Computed values

AuBiTe (#15) by HSE12 → volume 30 Å³ per atom
Mn2Fe3Pt2Co (Pmm2) by PBEsol → E_form 0.0 eV/atom
Pb3CdSnS5 (#160) by PBEsol (remark: doubtful: the gap is so narrow that the bands may be inverted) → m_h* (harmonic average over directions) 0.203 m₀
Ni7Co (R-3m) by HISS (remark: doubtful: the cell isn't fully relaxed) → N(E) within ~0.2 eV of E_F 0.240 states/eV per atom, spin polarization near the Fermi level -0.16 %, highest spin moment of any atom 1.994 μ_B
NaMgSbCl6 (#149) by HLE17 → average electron effective mass 1.70 m₀
y-yttrium disilicate by AM05 (remark: doubtful: it includes the strain energy of another functional's geometry) → E_form -3.2 eV/atom
C5H5BrNO4Re (#2), external pressure of 1 GPa by vdW-DF3-opt1 → calculated minimum direct energy gap 2.984 eV
Ag4MnNiGe2S8 (#38) by PET-OMat-S (machine-learned potential) → E_form -0.3 eV/atom
Ta5Pd (P4/mmm) by EAM (force field) → volume 18 Å³ per atom
CaTiPb2O6 (#99), -0.75% (001) biaxial strain by r²SCAN → m_h* (harmonic average over directions) 0.726 m₀, strain energy per atom 0.431 meV atom⁻¹, average in-plane stress (σ_xx + σ_yy)/2 (tensile > 0) -0.799 GPa
L12 TiPt3 (#221), [001] axis strained by +1%, remaining dimensions unchanged by r²SCAN (remark: doubtful) → N(E) within ~0.2 eV of E_F 0.389 states/eV per atom, Fermi-surface average of v_F 2.644 10⁵ m/s
Pt3IrGe4 (#12) by PBEsol → N(E) within ~0.2 eV of E_F 0.331 states/eV per atom, G_VRH 51.09 GPa, aggregate Young's modulus Y (VRH) 139.6 GPa, Poisson's ratio ν_H in the Hill approximation 0.366, longitudinal wave speed c_L in a polycrystal 4.228 km s⁻¹, v_t (polycrystal) 1.943 km s⁻¹
Co3Sn2Pd2Ni (#115) by AM05 (remark: doubtful: it includes the strain energy of another functional's geometry) → E_form 0.0 eV/atom
ScGaBr6 (#225), lattice fixed to that of YGaBr6 by mTASK → average electron effective mass 0.44 m₀
CoPdAu2In (#156) by r²SCAN → N(E) within ~0.4 eV of E_F 0.466 states/eV per atom, highest spin moment of any atom 2.138 μ_B
Co8Pt (#139) by WC → N(E) within ~0.2 eV of E_F 1.085 states/eV per atom, spin polarization near the Fermi level -62.62 %, highest spin moment of any atom 1.660 μ_B
PbGe2Si5 (#25) by PET-OMAD-S (machine-learned potential) → G_VRH 35.30 GPa, aggregate Young's modulus Y (VRH) 90.61 GPa, Poisson's ratio ν_H in the Hill approximation 0.283, longitudinal wave speed c_L in a polycrystal 5.087 km s⁻¹, v_t (polycrystal) 2.797 km s⁻¹, θ_D from the mean sound velocity 327.9 K
C22H8NiO6S12 (#14), external pressure of 3 GPa by rSCAN → average electron effective mass 1.90 m₀
Rb2KAg3Sb2 (#166) by B1WC → calculated energy band gap 2.0 eV
ScCrO4 (#141), I41/amd starting geometry by PBEsol → N(E) within ~0.4 eV of E_F 0.407 states/eV per atom, spin polarization near the Fermi level 89.26 %
MoWO5 (C2/c) by MACE-MPA-0 (machine-learned potential) → frequency of the lowest Γ-point optical mode (negative values denote imaginary frequencies) -134.2 cm⁻¹
Sc3SnO2 (#194), [0001]–[1-100] shear strain: +0.75% by PBEsol → N(E) within ~0.4 eV of E_F 0.488 states/eV per atom, strain energy per atom 0.214 meV atom⁻¹, shear stress σ_s 0.649 GPa
ordered Cd0.375Zn0.625S0.75Te0.25 (#156), +1.6% biaxial strain parallel to (0001), zero out-of-plane strain by HSE06 → average distance from each atom to its closest neighbor 2.453 Å, shortest Te–X distance (X in the first shell) 2.610 Å, maximum first-shell Te–neighbour separation r_max 2.841 Å
Ti3MoPb2 (Cmmm) by r²SCAN → θ_D from the mean sound velocity 284.3 K